Simulation summary

Q: What does vdW-DF-cx give for ordered Sc$_{0.5}$Ga$_{0.5}$N in No. 166 (remark: doubtful: it includes the strain energy of another functional's geometry)?
A: The relative energy E$_{rel}$ (reference: P4/mmm ordering) is -53.28 meV atom⁻¹.

Task: estimate the DFT (r2SCAN) result for InS (indium monosulfide) in No. 186.
Answer: ρ 4.409 g/cm^3, average nearest-neighbor distance 2.639 Å, lattice constant a 3.944 Å, c-axis lattice parameter 8.214 Å and minimum pair distance r$_{min}$ around In sites 2.639 Å
Experiment gives InS (Pnnm) a density of 5.18 g/cm³.

Task: estimate the DFT-PBEsol result for 24R-SiC in R3m (+3% biaxial strain in the (0001) plane, other dimensions held).
Answer: calculated band gap 1.5 eV
Experimentally, unstrained SiC (24R, R3m) has a band gap of 2.73 eV (indirect, exciton energy gap (exciton binding energy not added), low temperature, optical absorption and luminescence).

Task: estimate the r²SCAN+D3(BJ) result for ZrReS$_{2}$Te$_{2}$ in No. 187 (at p = 1 GPa).
Answer: density of states within about 0.2 eV of the Fermi energy 0.906 states/eV per atom